DFT results

At the r²SCAN+rVV10 level, a neutral Zr vacancy (site 2 of 2) in Zr3Cr2N5 (C2/m) (30-atom cell) shows a mean density of states in a window of roughly ±0.4 eV centred on E_F of 0.199 states/eV per atom, a spin polarization ratio near the Fermi energy of -21.38 %, a total magnetic moment per cell of 14.59 μB and a largest local spin magnetic moment μ_spin of 2.424 μB. According to HSE12s, a neutral Ti-site vacancy (V_Ti) in Ti₂Ir₂Sn (P4/mbm) (periodic cell with 30 atoms) has a mean density of states in a window of roughly ±0.4 eV centred on E_F of 0.417 states/eV per atom. At the DFT-PBEsol level, Cu substituting for Pt in PtAg3 (Pm-3m) (1 in 8) shows a mean density of states in a window of roughly ±0.4 eV centred on E_F of 0.307 states/eV per atom. At the DFT-r2SCAN level, TaV5C6 (C2/m) shows a mean density of states in a window of roughly ±0.4 eV centred on E_F of 0.530 states/eV per atom. According to r²SCAN+SOC, Ta substituting for Nb (Ta_Nb) in Ba₃Nb₂S₇ (I4/mmm) (sublattice concentration 1/4) has a mean density of states in a window of roughly ±0.4 eV centred on E_F of 0.258 states/eV per atom. At the DFT-r2SCAN level, Ta2CrS6 (P-31m) shows a mean density of states in a window of roughly ±0.4 eV centred on E_F of 0.335 states/eV per atom, a spin polarization ratio near the Fermi energy of -45.15 % and a largest local spin magnetic moment μ_spin of 2.693 μB. At the DFT-r2SCAN level, a neutral Au-on-Pt antisite (next to 2 Au and 10 Pt) in Pt3Au (Pmmm) (32-atom cell) shows a mean density of states in a window of roughly ±0.4 eV centred on E_F of 1.116 states/eV per atom. At the DFT-PBEsol level, a neutral Zn-site vacancy (V_Zn) (site 2 of 4) in AgZn₇Ga₄ (P3̄m1) (periodic cell with 48 atoms) shows a mean density of states in a window of roughly ±0.4 eV centred on E_F of 0.328 states/eV per atom. At the v2-sregTM level, Sc₂Pt₉Zn (P4/mmm) shows a mean density of states in a window of roughly ±0.4 eV centred on E_F of 0.670 states/eV per atom. According to BEEF-vdW, Ru₇CuAl₆ (P4/mmm) has a mean density of states in a window of roughly ±0.4 eV centred on E_F of 0.903 states/eV per atom. At the HSEsol level, Zr substituting for Sr (Zr_Sr) (13-fold site) in ordered Ba₀.₅Sr₁.₅Zn (P4mm) (sublattice concentration 1/12) shows a mean density of states in a window of roughly ±0.4 eV centred on E_F of 0.688 states/eV per atom. According to DFT-PBEsol, a neutral In-site vacancy (V_In) in Mg₉In₂Sn (P4/mmm) (periodic cell with 24 atoms) has a mean density of states in a window of roughly ±0.4 eV centred on E_F of 0.399 states/eV per atom. According to optB88-vdW, a neutral Sc vacancy in Sc3Zr3FeBi2 (P-62m) (27-atom cell) has a mean density of states in a window of roughly ±0.4 eV centred on E_F of 1.075 states/eV per atom. At the DFT-r2SCAN level, Ba2Pd4ZnAs3 (P-4m2) shows a mean density of states in a window of roughly ±0.4 eV centred on E_F of 0.468 states/eV per atom. According to r²SCAN+SOC, a neutral Ru-on-Ga antisite (11-fold site) in HfRuGa5 (P4/mmm) (28-atom cell) has a mean density of states in a window of roughly ±0.4 eV centred on E_F of 0.384 states/eV per atom. According to WC, C40 TaGe₂ has a mean density of states in a window of roughly ±0.4 eV centred on E_F of 0.327 states/eV per atom. At the BLYP level, Cd substituting for Nb (Cd_Nb) in AlB2-type NbB₂ (sublattice concentration 1/8) shows a mean density of states in a window of roughly ±0.4 eV centred on E_F of 0.349 states/eV per atom. At the OFR2 level, TiHf5NbC7 (Cm) shows a mean density of states in a window of roughly ±0.4 eV centred on E_F of 0.197 states/eV per atom. At the r²SCAN+D3(BJ) level, a neutral S-site vacancy (V_S) (site 9 of 10) in Hf₂ZrNb₂S₁₀ (P3m1) (periodic cell with 45 atoms) shows a mean density of states in a window of roughly ±0.4 eV centred on E_F of 0.285 states/eV per atom. At the DFT-HSE06 level, La substituting for Sr (La_Sr) in Sr₂Au₃Al₆ (P31m) (sublattice concentration 1/6) shows a mean density of states in a window of roughly ±0.4 eV centred on E_F of 0.341 states/eV per atom. At the N12 level, LaAl₃Ge₂ (P6₃/mmc) shows a mean density of states in a window of roughly ±0.4 eV centred on E_F of 0.460 states/eV per atom. According to DFT-HSE06, a neutral Si vacancy in PtPdSi (Pnma) (24-atom cell) has a mean density of states in a window of roughly ±0.4 eV centred on E_F of 0.247 states/eV per atom. At the r²SCAN+D3(BJ) level, Ta substituting for Re (Ta_Re) in Nb₂WReSe₈ (Pmm2) (sublattice concentration 1/4) (remark: doubtful) shows a mean density of states in a window of roughly ±0.4 eV centred on E_F of 0.301 states/eV per atom, a spin polarization ratio near the Fermi energy of -28.82 %, a total magnetic moment per cell of 6.633 μB and a largest local spin magnetic moment μ_spin of 0.509 μB. According to DFT-PBEsol, a neutral As-on-Pd antisite (12-fold site) in CaLaPd5As2 (P4/mmm) (36-atom cell) has a mean density of states in a window of roughly ±0.4 eV centred on E_F of 0.391 states/eV per atom. At the DFT-r2SCAN level, a neutral Al vacancy (site 4 of 4) in TiAl7 (C2/m) (32-atom cell) shows a mean density of states in a window of roughly ±0.4 eV centred on E_F of 0.486 states/eV per atom. At the mTASK level, Pt₅In (P6̄2m) shows a mean density of states in a window of roughly ±0.4 eV centred on E_F of 0.916 states/eV per atom. According to DFT-r2SCAN, Cd substituting for Zn (Cd_Zn) (site 2 of 5) in Ag₃CuZn₁₂ (P4/mmm) (4.17% Cd doping) has a mean density of states in a window of roughly ±0.4 eV centred on E_F of 0.270 states/eV per atom. According to r²SCAN+SOC, Sr₂CaAg₂Al₇ (C2/m) has a mean density of states in a window of roughly ±0.4 eV centred on E_F of 0.380 states/eV per atom. At the DFT-r2SCAN level, Ti2RhPtCuAgAl2 (I-4) shows a mean density of states in a window of roughly ±0.4 eV centred on E_F of 0.537 states/eV per atom and a ΔH_mix relative to Ti₂RhPtCu₂Al₂ (P4̄m2) and Ti₂RhPtAg₂Al₂ (P4̄m2) of 2.665 meV per atom. At the r²SCAN+SOC level, infinite-layer SrCuO₂ (P4/mmm) shows a mean density of states in a window of roughly ±0.4 eV centred on E_F of 0.180 states/eV per atom. According to DFT-r2SCAN, neutral antisite Sb on the Pd sublattice (Sb_Pd) (site 2 of 2) in Pd₆InSb (P6̄m2) (periodic cell with 24 atoms) has a mean density of states in a window of roughly ±0.4 eV centred on E_F of 0.434 states/eV per atom. At the DFT-r2SCAN level, Ag₂CuAl₂ (R3m) shows a mean density of states in a window of roughly ±0.4 eV centred on E_F of 0.279 states/eV per atom.